DFT results

Crystal & Symmetry & Method & Result \\
\hline
La$_{6}$PtAs$_{2}$S$_{3}$ & C2/m, no. 12 & r2SCAN+rVV10 & arsenic electric field gradient (V$_{zz}$) 1.34 ×10²¹ V/m²; η$_{Q}$(As) 0.38; magnitude of the As quadrupole coupling constant 10.1 MHz; highest As NQR frequency 5.15 MHz \\
Fe$_{2}$Rh$_{3}$Al & Cmmm, no. 65 & DFT-r2SCAN & iron electric field gradient (V$_{zz}$) 1.35 ×10²¹ V/m²; η$_{Q}$(Fe) 0.88; aluminum electric field gradient (V$_{zz}$) 0.36 ×10²¹ V/m²; η$_{Q}$(Al) 0.80; magnitude of the Al quadrupole coupling constant 1.26 MHz; highest Al NQR frequency 0.345 MHz \\
C$_{28}$H$_{28}$CuN$_{2}$O$_{8}$ & P-1, no. 2 & r2SCAN+rVV10 & nitrogen electric field gradient (V$_{zz}$) -5.68 ×10²¹ V/m²; η$_{Q}$(N) 0.06; magnitude of the N quadrupole coupling constant 2.81 MHz; highest N NQR frequency 2.15 MHz; copper electric field gradient (V$_{zz}$) -11.3 ×10²¹ V/m²; η$_{Q}$(Cu) 0.19 \\
BaGdNiFeO$_{5}$ & P4mm, no. 99 & r2SCAN+U & barium electric field gradient (V$_{zz}$) 6.50 ×10²¹ V/m²; η$_{Q}$(Ba) 0.01; magnitude of the Ba quadrupole coupling constant 37.1 MHz; highest Ba NQR frequency 18.5 MHz; gadolinium electric field gradient (V$_{zz}$) -2.19 ×10²¹ V/m²; η$_{Q}$(Gd) 0.03 \\
AcCoTcO$_{6}$ & P312, no. 149 & r2SCAN+U & technetium electric field gradient (V$_{zz}$) -13.6 ×10²¹ V/m²; η$_{Q}$(Tc) 0.04; magnitude of the Tc quadrupole coupling constant 42.3 MHz; highest Tc NQR frequency 7.06 MHz; oxygen electric field gradient (V$_{zz}$) -3.54 ×10²¹ V/m²; η$_{Q}$(O) 0.39 \\
Ag$_{4}$Au$_{3}$Zn & C2/m, no. 12 & DFT-r2SCAN & zinc electric field gradient (V$_{zz}$) -1.09 ×10²¹ V/m²; η$_{Q}$(Zn) 0.33; magnitude of the Zn quadrupole coupling constant 3.23 MHz; highest Zn NQR frequency 0.949 MHz \\
Mg$_{2}$Ag$_{7}$Al$_{2}$ & Imm2, no. 44 & DFT-r2SCAN & magnesium electric field gradient (V$_{zz}$) -0.97 ×10²¹ V/m²; η$_{Q}$(Mg) 0.91; magnitude of the Mg quadrupole coupling constant 4.67 MHz; highest Mg NQR frequency 1.25 MHz \\
NbV2Sb & Ama2 & DFT-r2SCAN & niobium electric field gradient (V$_{zz}$) 2.51 ×10²¹ V/m²; η$_{Q}$(Nb) 0.55; magnitude of the Nb quadrupole coupling constant 19.4 MHz; highest Nb NQR frequency 3.15 MHz; antimony electric field gradient (V$_{zz}$) 3.06 ×10²¹ V/m²; η$_{Q}$(Sb) 0.16 \\